First-principles data

With r²SCAN, we obtain for HfTi₂Sb in I-4, tetragonal a total magnetic moment per atom of 0.00 μ_B/atom.
With r²SCAN, we obtain for Fe₂PtGe in F-43m, cubic a total magnetic moment per atom of 1.42 μ_B/atom.
With r²SCAN+rVV10, we obtain for NaSnP in P3m1, trigonal a total magnetic moment per atom of 0.00 μ_B/atom.
Calculations on Nd₃Si₂C₂ in Cmmm, orthorhombic with r²SCAN (remark: 4f moments left out) yield a total magnetic moment per atom of 0.00 μ_B/atom.
With r²SCAN+rVV10, we obtain for WS₄ in Pmmm, orthorhombic a total magnetic moment per atom of 0.00 μ_B/atom.
With r²SCAN, we obtain for MgInSn₄ in Pmmm, orthorhombic a total magnetic moment per atom of 0.00 μ_B/atom.
Calculations on Sc₂CoCu in Fm-3m, cubic with r²SCAN+rVV10 yield a total magnetic moment per atom of 0.00 μ_B/atom.
Calculations on LiI3 in P42/mcm with r²SCAN+D4 yield a total magnetic moment per atom of 0.00 μ_B/atom.
With r²SCAN, we obtain for NiBi₃ in Pnma, orthorhombic a total magnetic moment per atom of 0.00 μ_B/atom.
Calculations on gallium monoselenide in C2/m, monoclinic with r²SCAN+D4 yield a total magnetic moment per atom of 0.00 μ_B/atom.
With r²SCAN, we obtain for CaPtGe₃ in I4mm, tetragonal a total magnetic moment per atom of 0.00 μ_B/atom.
Calculations on LaTcAsO in P4/nmm, tetragonal with r²SCAN (remark: the magnetic order is undecided) yield a total magnetic moment per atom of 0.20 μ_B/atom.
Calculations on Ni₂AsPo₂ in P6₃/mmc, hexagonal with r²SCAN+rVV10 yield a total magnetic moment per atom of 0.00 μ_B/atom.
With r²SCAN, we obtain for Ca2Sn3O8 in C2/m a total magnetic moment per atom of 0.00 μ_B/atom.
With r²SCAN, we obtain for MgPdH in P4/mmm, tetragonal a total magnetic moment per atom of 0.00 μ_B/atom.
Calculations on CrSi2-type WAl2 in P6222 with r²SCAN yield a total magnetic moment per atom of 0.00 μ_B/atom.